Computed values

Formula & System & Functional & Remark & Result \\
\hline
the gas-phase dissociative electron attachment e⁻ + NHMe → CH3⁻ + NH & parent molecule: methylaminyl radical & r²SCAN-D4//ωB97X-D3(BJ) & not checked against measurements & thermochemical threshold energy at 0 K 3.35 eV \\
clean W(110) surface & inhibitor layer of ethanethiol (bound by EtSH → C2H5S* + ½ H2), surface cell area 1.48 nm² & RPBE//r²SCAN+rVV10 & r2SCAN+rVV10 missed its lab check on layers' densities and losses; the full layer's count is a toss-up & saturation coverage (until sites run out or further molecules gain over 2.0 eV less than the first) 6.1 molecules per nm² \\
first intermediate in the aqueous cleavage of the Ge-H bond of Ge(SiH3)2(OH)-H (a cluster model of SiGe) by OH⁻ & 3 further explicit waters, etchant at 1 mol/L, associative path; at this point: adduct & ωB97M-V/SMD//B3LYP-D4 & - & Ge-H Wiberg bond order (bond to the leaving group) 0.93; intrinsic atomic orbital charge on the central Ge 0.50 e; intrinsic atomic orbital charge on the leaving H -0.10 e \\
low-density amorphous structure of InGaZnO$_{4}$ at 5.53 grams per cubic centimetre & Ga atom (neighbours O at 1.83, 1.87 and 1.88 Å; H at 1.62 Å; nearest metal Ga at 2.97 Å; 1.62 Å from the defect) at an O vacancy holding one H (charge -1; as H on metal; the missing O was bonded to 1 In, 1 Ga and 2 Zn; nearest metals Ga at 1.9 Å, Zn at 2.0 Å, In at 2.2 Å, Zn at 2.7 Å and Ga at 3.5 Å) & HSE06 ΔSCF on r²SCAN geometries & not checked against measurements; a learned potential made the glass; it may ionize in a larger cell; metals trap two of the electrons, and in HSE06 such forms are almost never as stable as charge +1; without the cell's charged background, about 0.2 eV higher per unit of positive charge & core-level Ga 2p binding-energy shift (relative to its element's mean in the defect-free film) 0.17 eV \\
gaseous Al(PH3)⁺ & singlet, cation of: (phosphine)aluminium & ωB97X-D3(BJ) & - & zero-point energy 0.714 eV; lowest harmonic wavenumber 222 cm-1; highest harmonic wavenumber 2533 cm-1 \\
the reaction H2O* + Cl* → HCl* + OH* on Al-terminated θ-CuAl2(001) & - & r²SCAN+rVV10//rev-vdW-DF2 & not checked against measurements & reaction energy (each species adsorbed separately) 0.37 eV \\
NH adsorbed on the N-precovered (9.7 nm⁻²), Si-terminated (112) surface of tetragonal MoSi$_{2}$ & supercell area of 1.24 nm² & rev-vdW-DF2 & the surface itself rearranges; the layer has a lower arrangement that the search missed; may include a further rebuilding of the surface & net Bader charge on the adsorbate -1.48 e; work function change on adsorption -0.20 eV; highest harmonic wavenumber of the adsorbate 3522 cm-1 \\
CH$_{2}$CCCHCHCH(a) → CH$_{2}$CCCHCHC(a) + H(a) on IrAl(110)-Al/Ir & - & rev-vdW-DF2 & not checked against measurements & reaction energy (each species adsorbed separately) 0.03 eV \\